Calculated properties

Calculations on Al substituting for Sn in Sn2GeTe4 in P-1 (1 in 10) with hybrid DFT (HSE06) yield a substitution energy of -0.56 eV.
Calculations on the point defect As_Al in L12 trinickel aluminide (1 out of 8) with DFT (r2SCAN) yield a substitution energy of 1.06 eV.